When F6 Sc1 Tl1 [R-3] (at the lattice parameters of InTlF6) is calculated with ωB97X, the calculated electronic band gap is 11.33 eV. We ran rev-vdW-DF2 on Al1 B1 N1 Sb1 [P3m1] and found that its density of states N(E) averaged over approximately E_F ± 0.4 eV is 0.158 states/eV per atom. When Ba2 Br6 Cd1 [P-31m] is calculated with rev-vdW-DF2, the V/N is 38.0 A^3/atom. When Al1 Cu1 Ru1 [Imma] (+0.5% [001] uniaxial strain) is calculated with r²SCAN, the V/N is 12.9 A^3/atom. We ran r²SCAN on anti-Ruddlesden–Popper Ca4As2O [I4/mmm] (+0.75% biaxial strain in the (100) plane) and found that its harmonic mean of the directional hole effective masses is 0.406 m_0, its strain energy E_s is 1.062 meV atom⁻¹ and its average in-plane normal stress (+ tensile, − compressive) is 1.085 GPa. When Co6 Mn1 V1 [P-6m2] is calculated with r²SCAN, the heat of formation is 0.20 eV atom⁻¹. We ran GGA-PBEsol on Cd1 Ti2 [P63/mmc] and found that its magnetization M is 0.49 μB per atom. When CsTlHg2Sb2 [P-3m1] is calculated with GGA-PBEsol, the heat of formation is -0.18 eV atom⁻¹. We ran r²SCAN on SrRu2S6 [P-31m] and found that its V/N is 19.0 A^3/atom. When Ag1 Ni4 Sb1 Sn2 [I4/mmm] is calculated with PET-OMat-S (machine-learned potential), the V/N is 17.6 A^3/atom. When Hg1 Se1 Te3 Zn3 [Amm2] is calculated with GGA-PBEsol, the V/N is 28.1 A^3/atom. We ran r2SCAN+D3(BJ)-ATM+SOC on AuBF5 [P4/n] (remark: doubtful: differences from other cells or methods may come from unequal k-meshes, smearings or other settings) and found that its density of states N(E) averaged over approximately E_F ± 0.4 eV is 0.154 states/eV per atom. When Fe3Pt4Si [I4/mmm] (on the lattice of Fe3Co4Si) is calculated with PBEsol+DMFT, the calculated electronic band gap is 0.00 eV. When HfNb3O8 [R-3m] (+2% biaxial strain in the (0001) plane) is calculated with PBEsol+DMFT (remark: doubtful: the run may have ended in a false, metastable or unconverged electronic or spin state), the largest persistent d-electron local moment in the paramagnet is 0.812 μB, the largest instantaneous d-shell magnetic moment is 1.589 μB and the mass enhancement m*/m is 2.055. We ran DFT-LDA on Ca4 Cd1 Ni4 [C2/m] and found that its density of states N(E) averaged over approximately E_F ± 0.2 eV is 0.540 states/eV per atom. When Cd1 Pd2 [C2/m] (at the lattice parameters of Pd2In) is calculated with GGA-PBEsol, the compression modulus is 138 GPa. We ran HLE16 on C2H6N10S2 [P-1] (+1% isotropic strain within the (001) plane) and found that its calculated min. direct gap is 2.546 eV. We ran GGA-PBEsol on Al1 In3 Sn4 [Cmmm] (remark: doubtful: the k-mesh, or the interpolation on it, may be too coarse) and found that its density of states N(E) averaged over approximately E_F ± 0.2 eV is 0.511 states/eV per atom. We ran HSE on Cs3 O4 Sb1 [Imm2] (at the lattice parameters of Cs3BiO4) and found that its calculated min. direct gap is 4.257 eV. When Hf2 In1 Nb1 [Cmcm] is calculated with PET-OMat-S (machine-learned potential), the compression modulus is 115 GPa. When Ca1 Cs2 O4 Sn1 [P-1] (P-1 ordered phase) is calculated with GGA-PBEsol, the energy relative to the P2/m ordering is -16.38 meV atom⁻¹. When Au9 Mn1 Nb2 [P4/mmm] is calculated with GGA-PBEsol (remark: doubtful), the magnetization M is 0.63 μB per atom. We ran PBEsol+SOC on Ir2 Mg1 Ta1 [P4/mmm] and found that its density of states N(E) averaged over approximately E_F ± 0.2 eV is 0.670 states/eV per atom and its mean Fermi velocity ⟨v_F⟩ is 4.057 10⁵ m/s. We ran PET-OMat-S (machine-learned potential) on Fe1 Mn1 Se3 [P21/m] and found that its compression modulus is 46 GPa. When C4 Cl3 Co1 Ge1 O4 [R3] (external pressure of 1 GPa) is calculated with rev-vdW-DF2, the calculated min. direct gap is 2.977 eV. When Ge1 Hf1 O4 [I41/amd] is calculated with GGA-PBEsol, the average electron effective mass is 0.44 m_0. When Mo5V [C2/m] is calculated with GGA-PBEsol, the density of states N(E) averaged over approximately E_F ± 0.2 eV is 0.542 states/eV per atom. When Al1 O4 P1 [P21] is calculated with GGA-PBEsol, the heat of formation is -2.73 eV atom⁻¹. In experiments on Al1 O4 P1 (phase not stated), the formation enthalpy is -1733 kJ/mol, or -2.994 eV/atom (298 K). We ran HSE06+D3(BJ) on C3H5Br5NNb [Pna21] (on the lattice of C3H5Cl5NNb) and found that its calculated electronic band gap is 2.62 eV. We ran PET-OMat-S (machine-learned potential) on Co1 Fe1 Pt4 [P21/m] and found that its V/N is 14.5 A^3/atom. When K1 O3 Ru1 [R-3] (+1.5% isotropic strain within the (0001) plane) is calculated with r²SCAN, the out-of-plane strain ε_⊥ for the (0001) orientation is -0.962 %. When Mo2 S8 Sn1 Zr1 [P2/m] is calculated with HSE, the calculated electronic band gap is 0.00 eV.